Calculated properties

5-atom Zn cluster on the bare ZrN(100) surface, most stable configuration found, no reaction with the surface; r2SCAN+rVV10 (remark: this method missed its lab check; a larger cell may hold a lower, longer shape); E_b = [n E_adatom/slab − E_cluster/slab − (n − 1) E_slab]/n: 0.34 eV; formation energy per atom relative to the bulk metal: 0.42 eV; binding energy per atom relative to free atoms (positive = bound): 1.27 eV; splitting energy into 3-atom + 2-atom adsorbed clusters: 0.84 eV
CH2CHCCH adsorbed on Ir(100); optB88-vdW//rev-vdW-DF2 (remark: the same calculation in rev-vdW-DF2 missed its lab check); E_ad (negative = bound): -4.29 eV; formation energy w.r.t. CH₄(g) + H₂(g): 2.51 eV
SiHMe3 adsorbed on hydroxylated rutile SnO2(110), with 4.7 terminal OH and 4.7 bridging OH per nm², non-dissociative adsorption, θ = 0.78 nm⁻²; r2SCAN+rVV10 (remark: at best metastable, as a reacted form is lower in r2SCAN+rVV10); nearest nonbonded approach of adsorbate C to surface H: 2.63 Å
2×1-reconstructed Si(100) slab with both atoms of every dimer singly H-terminated, C atom (in C5H12CuNO; bonded to 3 H and C) of the adsorbed product of the step Si-H* + Cu(dmap)2 → Si-Cu(dmap)* + Hdmap (dmap = 1-dimethylamino-2-propoxo), 0.85 nm⁻² coverage; r2SCAN+rVV10 (remark: the product may have lower forms); interatomic distance between bonded C and H atoms: 1.09 Å; d(C–C): 1.53 Å; vertical position with respect to the top non-H surface atom prior to adsorption: 3.6 Å
amorphous In-Zn-O with In:Zn = 2:1, O atom (bonded to 4 In; 2.66 Å from the defect) at an O vacancy holding two H (charge +2; as one H on metal and a hydroxyl; the missing O was bonded to 4 In; nearest metals In at 1.9 Å, In at 2.0 Å, In at 2.4 Å, In at 2.6 Å and In at 3.3 Å); r2SCAN (remark: such values missed their lab check; a learned potential made the glass; includes a lasting rearrangement of the glass); ¹⁷O quadrupole coupling C_Q (eQV_zz/h): -2.11 MHz; EFG tensor asymmetry: 0.61
the gas-phase dissociative ionization e⁻ + Fe(OAc)3 → Fe(OAc)2 + OAc⁺ (rearranged) + 2 e⁻; r2SCAN-D4//ωB97X-D3(BJ) (remark: not checked against measurements); thermodynamic threshold (T = 0 K): 11.18 eV
single Co adatom on graphene under 3% of biaxial tension; r2SCAN+rVV10 (remark: this method missed its lab check on barriers; assumes that the spin changes freely along the path); lowest hopping diffusion barrier: 0.151 eV
fluorinated monoclinic HfO₂(1̄11) with 18.3 F per nm², after 2.3 exchanges per nm² of O for 2 F, one impact of a neutral 25 eV Ar atom, straight down the normal, aimed 1.32 Å off the F atom sitting 1.0 Å above the top and 0.56 Å off the Hf atom sitting 0.5 Å below the top, slab at 0 K; r2SCAN molecular dynamics (remark: one trajectory, not a mean); Ar projectile depth at deepest penetration (from the topmost host atom, positive downward): -0.91 Å; smallest projectile–F internuclear distance during the collision: 1.81 Å; smallest projectile–Hf internuclear distance during the collision: 1.78 Å
orthorhombic (Pca2_1) ZrO₂(001) ferroelectric capacitor with Mo(110) electrodes at zero bias, 8 cation planes thick, bcc Mo strained to fit the film, abrupt single-domain model, polarization counted from cubic fluorite, with 1/2 O removed and 1/2 F added for each outermost cation at its top interface, polarized away from the top interface; LDA on r2SCAN+rVV10 geometries (remark: not checked against measurements; includes any change in the interface's reconstruction); energy change from the stoichiometric interface (relative to O2 and F2 at 0 K, uncorrected): 0.57 eV per O replaced
H interstitial in an amorphous In-Sn mixed oxide (In:Sn = 5:1 by moles of metal), E_F − E_CBM = 0, Δμ = 0 with respect to ½H₂; r2SCAN (remark: a learned potential made the glass; not checked against measurements); site-to-site variation (standard deviation) of ΔH_f for the defect with charge +1: 0.21 eV; standard deviation σ of the site-resolved formation energies at charge -1 (hydridic H only at charge -1): 0.43 eV
ordered Mg₀.₅Zn₀.₅Se (space group P4̄m2), chromium-on-magnesium substitution, atomically ordered alloy; r2SCAN+rVV10 with HSE06 band edges (remark: such peaks were too low in GaN; this method missed its lab check on levels); peak emission energy E_em for electron capture at charge +1 (if radiative): 1.51 eV
SiH2CH3 adsorbed on Si-terminated IrSi(011) (axes b < a < c) precovered with 4.4 PF3 per nm², lateral cell area: 1.57 nm²; RPBE//rev-vdW-DF2 (remark: the same calculation in rev-vdW-DF2 missed its lab check on clean surfaces); formation energy relative to CH₄(g), SiH₄(g) and H₂(g): 0.89 eV; coverage-induced change in adsorption energy from the clean surface (positive if weaker): 1.47 eV
wurtzite GaN (space group P63mc), Os on Ga's site, charge 0, spin 1/2, about Cs symmetry, nucleus: Ga with 4 N at 1.94 to 1.97 Å, 3.32 Å from the atom with the most spin, mean of 2 alike; PBEsol on HSE06 geometries; ⁶⁹Ga quadrupolar coupling constant C_Q: 5.37 MHz; site spin magnetisation (Voronoi-cell integration): 0.005 electrons
interstitial O near the interface of amorphous ZrO2 on amorphous SiO2, 0.4 Å into the amorphous ZrO2 from interface 1, bonded to 1 O + 1 Zr at charge +2, bonded to 1 Si + 1 Zr at charge -2; HSE06 (remark: one site in one model); integrated spin density in charge state +2: 0.00 μB; shortest bond length of the O atom, to O, charge state +2: 1.378 Å; intrinsic atomic orbital (IAO) partial charge of O in charge state +2: -0.41 e
reaction Ni(CO)₄* → Ni(CO)₃* + CO* on Ni/Si-terminated NiSi(111) precovered with 6.9 CO per nm², lateral cell area: 1.16 nm²; harmonic transition-state theory on rev-vdW-DF2 (remark: this method missed its lab check on clean surfaces' barriers; the surface itself rearranges; the layer rearranges into a higher form than its reference, and a lower one may exist; may be too fast, as any rise to the separated fragments isn't counted); log10(k_f/s⁻¹) at 200 °C: 6.6; log10(k_f/s⁻¹) at 300 °C: 7.1; log10(k_f/s⁻¹) at 400 °C: 7.5; log10 of the reactive sticking coefficient at 300 °C, neglecting site blocking by the layer: -5.9
gaseous MnEt(CO)5, name: pentacarbonyl(ethyl)manganese; ωB97X-D3(BJ); shortest distance from the central manganese atom to a ligand carbon atom: 1.833 Å; longest Mn(center)–C(ligand) distance: 2.171 Å; minimum C-Mn-C angle: 82 degrees; max. bond angle C-Mn-C: 176 degrees